First-principles data

Calculations on an O atom (bonded to 3 In and 1 Ga; 3.80 Å from the defect) at interstitial H (charge +1; as a hydroxyl; nearest metals In at 2.7 Å, Zn at 2.7 Å, Zn at 2.8 Å, In at 2.8 Å and In at 2.9 Å) in amorphous phase of In-Ga-Zn-O with 4:1:1 cation stoichiometry with HSE06 on r2SCAN geometries (remark: such values missed their lab check; a learned potential made the glass) yield a C_Q (e²qQ/h) of ¹⁷O of -3.03 MHz. With HSE06 on r2SCAN geometries, we obtain for an O atom (bonded to 1 Ga and 3 Zn; 3.09 Å from the defect) at an O vacancy (charge 0; the missing O was bonded to 1 Ga and 3 Zn; nearest metals Ga at 1.5 Å, Zn at 1.6 Å, Zn at 2.7 Å, Zn at 2.8 Å and Zn at 3.1 Å) in a-GaZnO (Ga:Zn = 1:5) (remark: such values missed their lab check; a learned potential made the glass) a C_Q (e²qQ/h) of ¹⁷O of -2.60 MHz. With HSE06 on r2SCAN geometries, we obtain for an O atom (bonded to 3 Ga; 3.15 Å from the defect) at an O vacancy holding two H (charge 0; as two H on metals; the missing O was bonded to 3 Ga; nearest metals Ga at 1.9 Å, Ga at 2.2 Å, Ga at 2.6 Å, Ga at 2.7 Å and Ga at 2.9 Å) in glassy Ga2O3 (remark: such values missed their lab check; a learned potential made the glass) a C_Q (e²qQ/h) of ¹⁷O of 5.10 MHz. With HSE06 on r2SCAN geometries, we obtain for an O atom (bonded to 3 In and 1 Ga; 2.66 Å from the defect) at an O vacancy with one H 4.2 Å away (charge -1; as H on metal; the missing O was bonded to 2 In and 2 Ga; the metals nearest to the vacant site are In at 1.6 Å, Zn at 1.8 Å, Ga at 1.9 Å, Ga at 3.1 Å and Ga at 3.6 Å) in amorphous phase of In-Ga-Zn-O with 2:3:1 cation stoichiometry (remark: such values missed their lab check; a learned potential made the glass; it may ionize in a larger cell; metals trap two of the electrons, and in HSE06 such forms are almost never as stable as charge +1) a C_Q (e²qQ/h) of ¹⁷O of -1.51 MHz. With r2SCAN, we obtain for an O atom (bonded to 1 Ga and 3 Zn at 1.92 to 2.09 Å) in amorphous Ga-Zn oxide (Ga:Zn = 1:1) (defect-free, quenched sample 5) (remark: such values missed their lab check; a learned potential made the glass) a C_Q (e²qQ/h) of ¹⁷O of -2.50 MHz and an asymmetry parameter η of the electric field gradient tensor of 0.45. Calculations on an O atom (bonded to 2 Ga and 1 Zn; 3.45 Å from the defect) at an O vacancy holding two H (charge 0; as two H on metals; the missing O was bonded to 2 Ga and 1 Zn; nearest metals Ga at 1.7 Å, Zn at 2.6 Å, Ga at 2.6 Å, Ga at 3.1 Å and Ga at 3.1 Å) in amorphous phase of In-Ga-Zn-O with 1:2:1 cation stoichiometry with HSE06 on r2SCAN geometries (remark: such values missed their lab check; a learned potential made the glass; includes a lasting rearrangement of the glass) yield a C_Q (e²qQ/h) of ¹⁷O of 5.85 MHz. Calculations on an O atom (bonded to 3 In at 2.04 to 2.17 Å) (the lower in coupling of 2 such) in glassy In2O3 (defect-free, melt-quenched sample 7) with r2SCAN (remark: such values missed their lab check; a learned potential made the glass) yield a C_Q (e²qQ/h) of ¹⁷O of 4.89 MHz and an asymmetry parameter η of the electric field gradient tensor of 0.38. Calculations on an O atom (of a hydroxyl; neighbours Ga at 1.97 Å (which has 5 O), In at 2.22 Å (6 O), In at 2.36 Å (6 O); H at 1.007 Å; 1.01 Å from the defect) at interstitial H (charge -1; as a hydroxyl; nearest metals Ga at 2.4 Å, In at 2.7 Å, Ga at 2.8 Å, Ga at 3.0 Å and Ga at 3.0 Å) in amorphous phase of In-Ga-Zn-O with 3:2:1 cation stoichiometry with HSE06 on r2SCAN geometries (remark: such values missed their lab check; a learned potential made the glass; metals trap two of the electrons, and in HSE06 such forms are almost never as stable as charge +1; the sign means little, as η is near 1) yield a C_Q (e²qQ/h) of ¹⁷O of 4.44 MHz and an asymmetry parameter η of the electric field gradient tensor of 0.78. Calculations on an O atom (bonded to 1 Ga and 2 Zn; 3.96 Å from the defect) at an O vacancy holding one H (charge -1; as H on metal; the missing O was bonded to 3 Ga; nearest metals Ga at 1.6 Å, Ga at 1.7 Å, Ga at 2.1 Å, Ga at 3.2 Å and Ga at 3.6 Å) in a-GaZnO (Ga:Zn = 5:1) with HSE06 on r2SCAN geometries (remark: such values missed their lab check; a learned potential made the glass; metals trap two of the electrons) yield a C_Q (e²qQ/h) of ¹⁷O of 5.17 MHz. Calculations on an O atom (bonded to 1 In and 2 Ga; 2.75 Å from the defect) at an O vacancy holding one H (charge -1; as H on metal; the missing O was bonded to 1 In and 2 Ga; nearest metals Ga at 1.5 Å, In at 1.6 Å, Ga at 2.3 Å, Ga at 3.3 Å and In at 3.4 Å) in a-InGaO (In:Ga = 1:2) with LAK on r2SCAN geometries (remark: such values missed their lab check; a learned potential made the glass; metals trap two of the electrons, and in HSE06 such forms are almost never as stable as charge +1) yield a C_Q (e²qQ/h) of ¹⁷O of 4.71 MHz. With HSE06 on r2SCAN geometries, we obtain for an O atom (bonded to 1 Ga and 2 Zn; 2.88 Å from the defect) at an O vacancy holding one H (charge -1; as H on metal; the missing O was bonded to 1 In, 1 Ga and 2 Zn; nearest metals Ga at 1.7 Å, Zn at 1.9 Å, In at 2.1 Å, Zn at 2.2 Å and Zn at 3.4 Å) in amorphous InGaZnO4 (cooled at 270 K/ps) (remark: such values missed their lab check; a learned potential made the glass; metals trap two of the electrons, and in HSE06 such forms are almost never as stable as charge +1) a C_Q (e²qQ/h) of ¹⁷O of 3.78 MHz. With LAK on r2SCAN geometries, we obtain for an O atom (bonded to 2 In and 2 Ga; to 1 In and 2 Ga without the defect; 3.77 Å from the defect) at an O vacancy holding two H (charge 0; as two H on metals; the missing O was bonded to 2 In and 2 Zn; nearest metals In at 2.1 Å, Zn at 2.3 Å, In at 2.4 Å, Zn at 2.6 Å and Zn at 3.7 Å) in amorphous phase of In-Ga-Zn-O with 5:1:3 cation stoichiometry (remark: such values missed their lab check; a learned potential made the glass) a C_Q (e²qQ/h) of ¹⁷O of 3.83 MHz. With r2SCAN, we obtain for an O atom (neighbours Ga at 1.82 Å (which has 4 O), Ga at 1.82 Å (4 O), Zn at 2.39 Å (5 O); 2.96 Å from the defect) at interstitial H (charge -1; as H on metal; nearest metals Ga at 1.5 Å, Ga at 2.5 Å, Ga at 2.8 Å, Ga at 3.0 Å and Ga at 3.1 Å) in a-GaZnO (Ga:Zn = 2:1) (remark: such values missed their lab check; a learned potential made the glass; usually not the lowest form at this charge) a C_Q (e²qQ/h) of ¹⁷O of -6.19 MHz and an asymmetry parameter η of the electric field gradient tensor of 0.69. Calculations on an O atom (bonded to 1 In and 2 Ga at 1.87 to 2.12 Å) in a-InGaO (In:Ga = 1:5) (defect-free, melt-quenched sample 6) with HSE06 on r2SCAN geometries (remark: such values missed their lab check; a learned potential made the glass) yield a C_Q (e²qQ/h) of ¹⁷O of 5.67 MHz. Calculations on an O atom (bonded to 1 Ga and 3 Zn at 1.85 to 2.13 Å) in a-GaZnO (Ga:Zn = 1:2) (defect-free, melt-quenched sample 4) with HSE06 on r2SCAN geometries (remark: such values missed their lab check; a learned potential made the glass) yield a C_Q (e²qQ/h) of ¹⁷O of -2.40 MHz. Calculations on an O atom (bonded to 2 In, 1 Ga and 1 Zn; to 1 In, 1 Ga and 1 Zn without the defect; 2.88 Å from the defect) at an O vacancy (charge +2; the missing O was bonded to 2 In and 2 Zn; nearest metals In at 2.0 Å, In at 2.2 Å, Zn at 2.6 Å, Zn at 2.9 Å and Zn at 3.1 Å) in amorphous phase of In-Ga-Zn-O with 3:1:1 cation stoichiometry with LAK on r2SCAN geometries (remark: such values missed their lab check; a learned potential made the glass; includes a lasting rearrangement of the glass) yield a C_Q (e²qQ/h) of ¹⁷O of 4.11 MHz. Calculations on an O atom (bonded to 1 In and 2 Ga; to 2 In and 2 Ga without the defect; 3.89 Å from the defect) at an O vacancy (charge +2; the missing O was bonded to 3 Ga; nearest metals Ga at 2.2 Å, Ga at 2.2 Å, Ga at 2.8 Å, Ga at 2.9 Å and Ga at 3.5 Å) in a-InGaO (In:Ga = 1:1) with r2SCAN (remark: such values missed their lab check; a learned potential made the glass) yield a C_Q (e²qQ/h) of ¹⁷O of 3.76 MHz and an asymmetry parameter η of the electric field gradient tensor of 0.55. Calculations on an O atom (bonded to 3 In and 1 Ga; 2.57 Å from the defect) at an O vacancy (charge +2; the missing O was bonded to 2 In and 2 Ga; nearest metals In at 2.1 Å, Ga at 2.2 Å, In at 2.2 Å, Ga at 2.5 Å and Ga at 3.7 Å) in a-InGaO (In:Ga = 2:1) with LAK on r2SCAN geometries (remark: such values missed their lab check; a learned potential made the glass) yield a C_Q (e²qQ/h) of ¹⁷O of 2.70 MHz. Calculations on an O atom (bonded to 1 In and 3 Zn; 3.35 Å from the defect) (the lower in coupling of 2 such) at an O vacancy holding one H (charge -1; as H on metal; the missing O was bonded to 1 In and 3 Zn; nearest metals Zn at 1.5 Å, Zn at 1.9 Å, In at 2.2 Å, Zn at 2.7 Å and Zn at 2.9 Å) in a-InZnO (In:Zn = 1:3) with LAK on r2SCAN geometries (remark: such values missed their lab check; a learned potential made the glass; it may ionize in a larger cell; metals trap two of the electrons, and in HSE06 such forms are almost never as stable as charge +1) yield a C_Q (e²qQ/h) of ¹⁷O of -2.70 MHz. With LAK on r2SCAN geometries, we obtain for an O atom (bonded to 1 In and 2 Zn; to 1 In and 3 Zn without the defect; 2.81 Å from the defect) at an O vacancy holding one H (charge +1; as H on metal; the missing O was bonded to 1 In and 3 Zn; nearest metals Zn at 1.9 Å, Zn at 2.0 Å, In at 2.3 Å, Zn at 2.6 Å and Zn at 3.4 Å) in a-InZnO (In:Zn = 1:2) (remark: such values missed their lab check; a learned potential made the glass) a C_Q (e²qQ/h) of ¹⁷O of -1.53 MHz. Calculations on an O atom (bonded to 2 In and 2 Zn; 3.33 Å from the defect) at an O vacancy holding one H (charge -1; as H on metal; the missing O was bonded to 2 In and 2 Zn; nearest metals Zn at 1.8 Å, Zn at 1.9 Å, In at 2.4 Å, In at 3.1 Å and Zn at 3.5 Å) in amorphous In-Ga-Zn oxide (In:Ga:Zn = 2:1:3) with LAK on r2SCAN geometries (remark: such values missed their lab check; a learned potential made the glass; the structure isn't a minimum in HSE06; it may ionize in a larger cell; metals trap two of the electrons, and in HSE06 such forms are almost never as stable as charge +1) yield a C_Q (e²qQ/h) of ¹⁷O of 3.31 MHz. Calculations on an O atom (neighbours Ga at 1.79 Å (which has 4 O), Ga at 1.96 Å (5 O), In at 2.33 Å (4 O); 3.23 Å from the defect) at an O vacancy with one H 2.5 Å away (charge -1; as H on metal; the missing O was bonded to 2 In, 1 Ga and 1 Zn; the metals nearest to the vacant site are In at 1.8 Å, In at 1.9 Å, Ga at 2.3 Å, Zn at 2.5 Å and Zn at 3.7 Å) in amorphous In-Ga-Zn oxide (In:Ga:Zn = 1:3:2) with r2SCAN (remark: such values missed their lab check; a learned potential made the glass; metals trap two of the electrons, and in HSE06 such forms are almost never as stable as charge +1) yield a C_Q (e²qQ/h) of ¹⁷O of 5.42 MHz and an asymmetry parameter η of the electric field gradient tensor of 0.31. Calculations on an O atom (bonded to 2 In and 2 Zn; 2.70 Å from the defect) at interstitial H (charge -1; as H on metal; nearest metals In at 1.9 Å, In at 2.0 Å, In at 2.8 Å, Zn at 3.0 Å and In at 3.2 Å) in amorphous In-Zn oxide (In:Zn = 5:1) with HSE06 on r2SCAN geometries (remark: such values missed their lab check; a learned potential made the glass; usually not the lowest form at this charge; includes a lasting rearrangement of the glass) yield a C_Q (e²qQ/h) of ¹⁷O of -1.70 MHz. Calculations on an O atom (bonded to 3 Ga; 2.85 Å from the defect) (the lower in coupling of 2 such) at an O vacancy holding one H (charge +1; as H on metal; the missing O was bonded to 3 Ga; nearest metals Ga at 1.7 Å, Ga at 1.9 Å, Ga at 2.4 Å, Ga at 3.6 Å and Ga at 3.8 Å) in amorphous In-Ga-Zn oxide (In:Ga:Zn = 1:4:1) with HSE06 on r2SCAN geometries (remark: such values missed their lab check; a learned potential made the glass) yield a C_Q (e²qQ/h) of ¹⁷O of 3.88 MHz. With LAK on r2SCAN geometries, we obtain for an O atom (bonded to 1 Ga and 3 Zn; 3.48 Å from the defect) at an O vacancy holding one H (charge -1; as H on metal; the missing O was bonded to 4 Zn; nearest metals Zn at 1.6 Å, Zn at 1.8 Å, Zn at 1.8 Å, Zn at 2.3 Å and Zn at 3.1 Å) in amorphous In-Ga-Zn oxide (In:Ga:Zn = 1:3:6) (remark: such values missed their lab check; a learned potential made the glass; metals trap two of the electrons, and in HSE06 such forms are almost never as stable as charge +1; the sign means little, as η is near 1) a C_Q (e²qQ/h) of ¹⁷O of 1.64 MHz. Calculations on an O atom (bonded to 4 In; 3.54 Å from the defect) at an O vacancy holding two H (charge +2; as one H on metal and a hydroxyl; the missing O was bonded to 2 In and 1 Ga; nearest metals Ga at 1.8 Å, In at 2.0 Å, In at 2.3 Å, In at 3.2 Å and In at 3.5 Å) in amorphous In-Ga-Zn oxide (In:Ga:Zn = 10:1:1) with r2SCAN (remark: such values missed their lab check; a learned potential made the glass) yield a C_Q (e²qQ/h) of ¹⁷O of 2.33 MHz and an asymmetry parameter η of the electric field gradient tensor of 0.23. Calculations on an O atom (bonded to 2 In, 1 Ga and 1 Zn; 2.74 Å from the defect) at an O vacancy with one H 2.9 Å away (charge -1; as H on metal; the missing O was bonded to 2 In, 1 Ga and 1 Zn; the metals nearest to the vacant site are Ga at 1.6 Å, In at 1.9 Å, Zn at 2.3 Å, In at 2.3 Å and Zn at 3.0 Å) in amorphous phase of In-Ga-Zn-O with 2:1:1 cation stoichiometry with r2SCAN (remark: such values missed their lab check; a learned potential made the glass; it may ionize in a larger cell; metals trap two of the electrons, and in HSE06 such forms are almost never as stable as charge +1) yield a C_Q (e²qQ/h) of ¹⁷O of -3.22 MHz and an asymmetry parameter η of the electric field gradient tensor of 0.26. With LAK on r2SCAN geometries, we obtain for an O atom (bonded to 1 In and 3 Zn; 3.80 Å from the defect) at an O vacancy (charge 0; the missing O was bonded to 2 In and 2 Zn; nearest metals In at 1.5 Å, Zn at 1.8 Å, Zn at 2.2 Å, Ga at 3.0 Å and In at 3.1 Å) in amorphous phase of In-Ga-Zn-O with 1:1:4 cation stoichiometry (remark: such values missed their lab check; a learned potential made the glass) a C_Q (e²qQ/h) of ¹⁷O of 2.57 MHz.